First-principles data

Compound; System; Theory; Remark; Base-10 logarithm of the reverse rate constant (s⁻¹) including zero-point energy at 125 °C; Base-10 logarithm of the reverse rate constant (s⁻¹) including zero-point energy at 400 °C
model 3 of the (Si2O)≡Si• dangling bond near the Si(001)/SiO2 interface; 0.7 Å into the Si from interface 2, total charge 0, reaction: Si-H + H′2 → Si-H′ + HH′; r2SCAN + transition-state theory with a kT/h prefactor; "one path at one site in one model; the products have a lower arrangement; the same calculation in HSE06 missed its lab check"; -3.4; 3.5
regular N atom near the interface of nitrided SiO2 on the polar faces of 4H-SiC; 1.0 Å into the 4H-SiC from interface 2, the C face, (000-1), of 4H-SiC against nitrided SiO2, total charge +1, reaction: H in a bond of the channel → H on the interface's N; HSE06 + transition-state theory with a kT/h prefactor; "one path at one site in one model; not checked against measurements"; 4.1; 7.9
SiO2 layer on Si0.5Ge0.5(001) strained to match silicon in-plane; Si dangling bond (backed by two Si and one Ge, a centre of the Pb family) near the interface, 0.9 Å into the Si0.5Ge0.5 from interface 1, total charge 0, reaction: Si-H + H2O → Si-OH + H2; HSE06 + transition-state theory with a kT/h prefactor; "one path at one site in one model; not checked against measurements"; -9.9; -0.4
Ge DB with Ge_2O backbonding near the SiO2/Ge(001) interface; 0.6 Å into the Ge from interface 1, total charge 0, reaction: Ge• + HCl → Ge-Cl + H; r2SCAN + transition-state theory with a kT/h prefactor; "one path at one site in one model; a route with other bond changes is lower; the released atom ends up bonded, not free; an end point may not be fully relaxed; may include a change elsewhere in the stack; more than one step, with one saddle converged; not checked against measurements"; 5.8; 8.9